compound	symmetry	case	theory	surface energy [J/m2]
Ga$_2$PBi(11$\bar{2}$0)	R3m, rhombohedral	t$_{film}$ = 8.4 Å	GGA-PBE	0.28